First-principles data

HSE06 run on RbAuC₂ (110) surface (P4/mmm, #123), slab thickness = 9.5 Å finished: calculated E_gap = 3.00 eV
vdW-DF2 run on Ti₂Pd₃ (100) surface (Cmcm, #63), slab thickness = 7.0 Å finished: calculated E_gap = 0.00 eV
HSEsol run on Ru₂Rh₃Pt₄ (100) surface (C2/m, #12), slab thickness = 16.4 Å finished: calculated E_gap = 0.00 eV
optB88-vdW run on Pd₂Au₂Al (101) surface (I4/mmm, #139), slab thickness = 8.6 Å finished: calculated E_gap = 0.00 eV